{"compound": "Al3Ti2W", "space_group": "R-3m", "method": "DFT (r2SCAN)", "resistivity times mean free path, ρλ (along c) [10⁻¹⁶ Ω m²]": 8.973}
{"compound": "K2NaO4P", "space_group": "I-4", "method": "DFT (PBEsol)", "remark": "without LO-TO splitting", "highest zone-center phonon frequency [cm⁻¹]": 972}
{"compound": "CoSi2Zr2", "space_group": "C2/m", "system": "under uniaxial strain of +1.6% in the [010] direction", "method": "DFT (PBEsol)", "remark": "without LO-TO splitting", "highest zone-center phonon frequency [cm⁻¹]": 417}
{"compound": "Ge2Mn2Y", "space_group": "I4/mmm", "method": "DFT (PBEsol)", "formation energy [eV per atom]": -0.5}
{"compound": "BaGa2Ge2", "space_group": "I4/mmm", "method": "DFT (PBEsol)", "formation energy [eV per atom]": -0.4}
{"compound": "Br4CaInTl", "space_group": "Cm", "method": "hybrid DFT (HSE06)", "mean distance from In to its 8 nearest neighbours [Å]": 3.548}
{"compound": "IrMgRuTi", "space_group": "F-43m", "system": "-2% (111) biaxial strain", "method": "DFT (PBEsol)", "remark": "without LO-TO splitting", "highest zone-center phonon frequency [cm⁻¹]": 370}
{"compound": "CsSnBr3", "space_group": "I4/mcm", "method": "WC", "calculated smallest direct gap [eV]": 0.636}